{"formula": "neptunium disilicide (NpSi2)", "sg": "C2/c, monoclinic", "case": "substitutional zirconium on the neptunium site (Zr(Np)), 1 out of 8", "xc": "LDA", "electronic DOS in a window of about ±0.4 eV centered on the Fermi energy [states/eV per atom]": 1.709, "spin polarisation in the vicinity of the Fermi level [%]": 9.69, "total spin magnetic moment of the cell [Bohr magnetons]": 3.666, "largest local spin magnetic moment μ_spin [Bohr magnetons]": 3.234}
{"formula": "As2PdY", "sg": "P4/nmm, tetragonal", "case": "(101) facet, 11.1 Å slab", "xc": "PBEsol", "remark": "doubtful: the cells may differ in a second way, such as a distortion that only some of them made, so their differences needn't come from the stated change", "γ_surf [J/m^2]": 1.04}